Computed values

We ran DFT (r2SCAN) on the zirconium-vacancy pair (Zr<sub>Y</sub>–V<sub>O</sub>) in bixbyite Y<sub>2</sub>O<sub>3</sub> (q = +1, 6-fold coordinated Y site, host Y–O bond lengths 2.25–2.33 Å) (remark: such values missed their lab check) and found that its initial-state O 1s BE shift vs. pristine bulk (one atom at 3.6 Å from the defect center, lower-valued of 2 distinct environments there) is 0.24 eV, its O 1s BE(defective) − BE(pristine), initial state only, single atom, higher-valued of 2 kinds of site at 3.6 Å from the defect centre is 0.30 eV, its O 1s E<sub>B</sub>(defective) − E<sub>B</sub>(pristine) in the initial-state picture for an atom 3.8 Å from the defect centre is 0.26 eV, its O 1s E<sub>B</sub>(defective) − E<sub>B</sub>(pristine) in the initial-state picture for an atom 4.5 Å from the defect centre is 0.24 eV and its O 1s E<sub>B</sub>(defective) − E<sub>B</sub>(pristine) in the initial-state picture for an atom 4.6 Å from the defect centre is 0.20 eV.
When the reaction N(surface) + 3/2 F2(g) → 3 F(surface) + 1/2 N2(g) on AlN(0001) at 3 F per 4 top-layer Al, in which 1.0 N atoms per nm² have each been replaced by 3 F (1.00 nm^2 surface supercell) is calculated with HSE06//r2SCAN+rVV10 (remark: not checked against measurements; a rebuilt layer, which a real surface needn't reach; the polar slab has an unscreened field), the cumulative average reaction energy up to this coverage, starting from zero is -11.49 eV.